{"formula": "amorphous In-Ga-Zn oxide (In:Ga:Zn = 2:1:2)", "case": "O atom (bonded to 1 In, 1 Ga and 2 Zn at 1.84 to 2.33 Å), defect-free, quenched sample 5", "xc": "HSE06 on r2SCAN geometries", "remark": "such values missed their lab check; a learned potential made the glass", "¹⁷O NMR quadrupolar coupling parameter C_Q [MHz]": 4.27}
{"formula": "5L WS2 (AbA/CaC/AcA/BaB/AbA)", "case": "sites labeled bottom to top, uppercase for anions and lowercase for cations", "xc": "optB86b-vdW", "remark": "not checked against measurements; this method probably binds layers somewhat too strongly", "binding energy per pair of adjacent layers [meV/Å^2]": 25.25}
{"formula": "P on Sc sites at the coincidence-matched interface of N-terminated wurtzite AlN(000-1) with Al3Sc(111)", "case": "energetically preferred site, 1.16 nm² of interface per solute atom, 4:13 surface cells matched at 13.9°, mismatch strain of 3.2% and 3.2% taken up by AlN", "xc": "r2SCAN", "remark": "an idealized interface, with no sites tried inside the AlN", "solute-to-nearest-Al distance for the P solute [Å]": 2.35, "solute-to-nearest-Sc distance for the P solute [Å]": 2.70, "solute-to-nearest-N distance for the P solute [Å]": 3.14, "P solute Voronoi volume [Å³]": 18.3}
{"formula": "hydroxylated m-HfO2(-111) surface (OH coverage: 2.3 nm⁻² terminal, 2.3 nm⁻² bridging)", "case": "band of the symmetric Hf-O stretch of OH bonded to two Hf (mixed with the bend of OH bonded to two Hf; Hf-O stretch of OH bonded to two Hf; 2 modes per cell) at the reacting site before the step O-H* + O-HfCl3* → (O)2HfCl2* + HCl (earlier: HfCl4 binds at O-H and loses Cl as HCl), 1.3 nm² surface cell", "xc": "PBEsol", "remark": "such values missed their lab check in r2SCAN+rVV10; less sure, as it couples to atoms that were held", "mean harmonic wavenumber weighted by IR intensity [cm⁻¹]": 481}
{"formula": "reaction HCOOH* → COOH* + H* on Mo(110) with 1.1 toluene per nm² preadsorbed", "case": "supercell area of 1.75 nm²", "xc": "r2SCAN+rVV10//rev-vdW-DF2", "remark": "the same calculation in rev-vdW-DF2 missed its lab check on clean surfaces' barriers; the barrier may be too high, as the path starts above the reactants' lowest state; the clean surface's cell may differ in width", "transition-state energy relative to that on the clean surface, both referenced to the gas phase [eV]": -0.05}
{"formula": "cadmium telluride", "case": "osmium dopant on a cadmium site, total magnetic moment 1 μB for q = +1 and 2 μB for q = 0", "xc": "HISS", "remark": "the spin is unsure; such values missed their lab check", "vertical emission energy for radiative capture of an electron by the defect in charge state +1 [eV]": 0.66, "vertical optical transition energy for electron ionization at q = 0 [eV]": 1.25, "vertical emission energy for radiative hole capture at charge state 0 [eV]": 0.60, "vertical optical transition energy for hole ionization at q = +1 [eV]": 1.19}
{"formula": "aluminum nitride", "case": "hafnium dopant on an aluminum site complexed with a scandium dopant on an aluminum site, charge -1, spin 1, about Cs symmetry, nucleus: Hf with 5 N at 2.05 to 2.79 Å, part of the defect and with the most spin", "xc": "PBEsol on HSE06 geometries", "remark": "hardly checked against measurements for such a metal; the orbital term is left out, and may be large; the isotropic part lacks core polarization", "isotropic hyperfine coupling constant of ¹⁷⁷Hf [MHz]": 50.1, "¹⁷⁷Hf anisotropic hyperfine parameter b (A∥ = a + 2b) [MHz]": 6.06}
{"formula": "(0001) surface of β-Si3N4 terminated by F (6.0 nm⁻²) and NH (6.0 nm⁻²)", "case": "etch step (*N)SiF3 + H(g) → *NH + SiF3(g) (H• breaking the last Si-N back bond, from the N side; once the site has reacted with 2 HF), cell area 1.50 nm²", "xc": "RPBE//r2SCAN+rVV10", "remark": "not checked against measurements", "E(separated products) − E(separated reactants) [eV]": -0.69}
{"formula": "rutile SnO2", "sg": "P42/mnm", "case": "Ga on Sn's site, net spin 1 μB at charge 0 and 0 μB at charge -1", "xc": "HSE06", "remark": "such values missed their lab check", "effective phonon energy at charge 0, 0/-1 configuration coordinate [meV]": 27, "lattice relaxation energy in charge state -1, starting from the relaxed structure of charge state 0 [eV]": 1.27, "Huang–Rhys factor in charge state -1, starting from the geometry of charge state 0": 36, "effective phonon energy at charge -1, 0/-1 configuration coordinate [meV]": 31, "spectral width of the emission at T = 0 K (e⁻ capture, initial q = 0) [eV]": 0.53}
{"formula": "bare wurtzite ZnO(10-10)", "case": "ordered monolayer of the alcohol C8H18O (R-OH → RO* + H*, R = octyl, H* on a surface anion), 2.98 × 10¹⁴ molecules/cm², 1 per cell", "xc": "rev-vdW-DF2", "remark": "this kind of calculation missed its lab check", "monolayer thickness (top atom of the uncoated surface to top atom of the molecules, excluding H) [Å]": 6.6}
{"formula": "5-atom Sn cluster on clean TiSi2(001) in the C54 structure", "case": "unreacted on the surface", "xc": "RPBE", "remark": "the same calculation in r2SCAN+rVV10 missed its lab check; rests on an intact structure that is metastable against reacting with the surface; the thin slab distorts; the surface is metastable, as it has a lower form", "ΔE(upright or heaped − flat-lying) [eV]": 1.06}
{"formula": "transition state of the gas-phase protolysis MoCp2Cl2 + CH3OH → Mo(CH3O)CpCl2 + CpH", "case": "triplet pathway", "xc": "ωB97X-D3(BJ)", "length of the forming H–C bond [Å]": 1.34, "Mayer bond order of the incipient H···C bond": 0.53}